When the reaction AlMe3 → AlMe2* + Me* (AlMe3 = trimethylaluminium) at a full inhibitor layer of bis(dimethylamino)dimethylsilane (bound by SiMe2(NMe2)2 → SiC6H17N2* + ½ H2; 1.9 per nm²) on clean ruthenium (0001) surface (lateral cell area 1.57 nm², under 10 Pa of gas) is calculated with transition-state theory on optB88-vdW//r2SCAN+rVV10 (remark: not checked against measurements; from a constrained structure, not a true saddle; the inhibitors move aside, over an unknown barrier; the top may be a constrained point on the way into the layer; with estimated vibrations), the log10 k_fwd (k_fwd in s⁻¹, adsorbed reactant) at 250 °C is 4.2.

We ran PBEsol on HSE06 geometries on the Sn–Zn complex (Sn_Si–Zn_Si) in Si (charge -1, spin 1/2, about C3v symmetry, nucleus: Si with 3 Si at 2.34 to 2.35 Å and 1 Sn at 2.53 Å, 2.53 Å from the atom with the most spin, mean of 3 alike) and found that its spin density integrated over the atom's Voronoi cell is 0.034 electrons.